Sr2Sc2Bi2S in I4/mmm by LDA => D(E) averaged from about 0.2 eV below to about 0.2 eV above E_F 1.095 states/eV per atom
YScAuAg in P4mm, (110) surface, 7.3 Å film by PBEsol => D(E) averaged from about 0.2 eV below to about 0.2 eV above E_F 0.946 states/eV per atom
Zr2N in I41/amd, (001) surface, 11.9 Å film by r2SCAN+rVV10 => D(E) averaged from about 0.2 eV below to about 0.2 eV above E_F 0.477 states/eV per atom
Sn3Sb2Se6 in P-31m, (10-10) facet, 12.1-Å-thick slab by PBEsol (remark: doubtful: the cell's symmetry or starting geometry may have kept it from a lower structure) => D(E) averaged from about 0.2 eV below to about 0.2 eV above E_F 0.216 states/eV per atom
Ca5Mg4Y in P4/mmm, (101) facet, 15.2-Å-thick slab by vdW-DF3-opt1 => D(E) averaged from about 0.2 eV below to about 0.2 eV above E_F 1.252 states/eV per atom
TaMoS3Se in Cm by MVS => D(E) averaged from about 0.2 eV below to about 0.2 eV above E_F 0.455 states/eV per atom
MgZr2 in C2/m, (10-11) facet, 10.9-Å-thick slab by HSE06 => D(E) averaged from about 0.2 eV below to about 0.2 eV above E_F 0.738 states/eV per atom
Ir3RhIn4 in I4/mmm, (100) facet, 6.9-Å-thick slab by r2SCAN => D(E) averaged from about 0.2 eV below to about 0.2 eV above E_F 0.573 states/eV per atom
BaIr in P6_3/mmc by r2SCAN => D(E) averaged from about 0.2 eV below to about 0.2 eV above E_F 0.459 states/eV per atom, average band velocity magnitude at E_F 6.525 10⁵ m/s
NbRuP in Pnma, (001) facet, 14.3-Å-thick slab by HSEsol => D(E) averaged from about 0.2 eV below to about 0.2 eV above E_F 0.308 states/eV per atom
Rh2NiSn in Fm-3m, (110) facet, 4.3-Å-thick slab by r2SCAN => D(E) averaged from about 0.2 eV below to about 0.2 eV above E_F 0.940 states/eV per atom, near-E_F spin polarization -59.20 %, largest single-site spin moment (m_max) 1.092 μ_B
RhAl3 in P63/mmc by BLYP => D(E) averaged from about 0.2 eV below to about 0.2 eV above E_F 0.206 states/eV per atom
Nb5WMn4 in P4/mmm, (110) facet, 6.5-Å-thick slab by PBEsol => D(E) averaged from about 0.2 eV below to about 0.2 eV above E_F 1.089 states/eV per atom, near-E_F spin polarization -28.18 %, largest single-site spin moment (m_max) 1.748 μ_B
TiPtAu, (001) film, about 8 Å thick (on the ordered crystal's own axes), with Cu for the outermost Au by HSE06 => D(E) averaged from about 0.2 eV below to about 0.2 eV above E_F 0.756 states/eV per atom
Nb8Ir in I4/mmm, (100) facet, 14.5-Å-thick slab by vdW-DF2 => D(E) averaged from about 0.2 eV below to about 0.2 eV above E_F 1.072 states/eV per atom
AuSb2S2 in P2_1/m by rVV10 => D(E) averaged from about 0.2 eV below to about 0.2 eV above E_F 0.217 states/eV per atom, polycrystalline shear modulus in the Voigt-Reuss-Hill approximation 17.87 GPa, isotropic Young's modulus in the Voigt–Reuss–Hill (VRH) scheme 46.33 GPa, isotropic Poisson ratio (VRH) 0.296